Computed values

| formula | system | method | remark | result |
|---|---|---|---|---|
| SiO₂(001) (P4₁2₁2) contacted by cubic CoSi(100) | - | r2SCAN+rVV10 with HSE06 band edges | this method failed a lab check: a barrier's change between two metals on one substrate | Φ_Bn 3.64 eV; Φ_Bp 3.91 eV |
| Bi in place of Ge or Si at the interface of SiO2 on Si0.75Ge0.25(001) | 1.66×10¹⁴ per cm² | DFT (r2SCAN) | energies inside the insulator are largely the cost of charging the slab; an idealized interface; this method failed its lab check | energy for Si-site substitution in the SiO₂ interior with respect to the main interfacial site 5.64 eV; energy for O-site substitution in the SiO₂ interior with respect to the main interfacial site 0.49 eV |
| Pd(001) on Sn-ended CaSnO3(010) (orthorhombic perovskite structure) | - | r2SCAN+rVV10 with HSE06 band edges | - | Φ_Bn 1.92 eV |
| Pnma NiSi(001) on R-3m B(01-12) | - | r2SCAN+rVV10 | this method failed a lab check: work of separation | separation work 3.51 J m⁻² |
| cubic In₂O₃(100) with a hexagonal CdSe(11-20) overlayer | - | r2SCAN+rVV10 with HSE06 band edges | - | valence band offset E_v(CdSe) − E_v(In₂O₃) 2.13 eV; conduction band offset E_c(CdSe) − E_c(In₂O₃) 0.99 eV |
| P-3m1 ZrSe2(0001) on C2/c Nb2O5(111) | - | r2SCAN+rVV10 with HSE06 band edges | - | valence band offset E_v(ZrSe₂) − E_v(Nb₂O₅) 2.05 eV; conduction band offset E_c(ZrSe₂) − E_c(Nb₂O₅) -1.21 eV |
| hexagonal NiAs(10-10)/HfO₂(110) (Pca2₁) | - | r2SCAN+rVV10 | - | minimum interfacial distance 1.91 angstrom; interface dipole potential step ΔV 1.94 eV |
| AlDyO₃/4H-SiC gate stack | - | r2SCAN with hybrid band edges | a learned potential made the glass; this method failed a lab check: barrier for electrons; 4f levels left out | conduction-edge offset (AlDyO₃ minus 4H-SiC) 0.665 eV |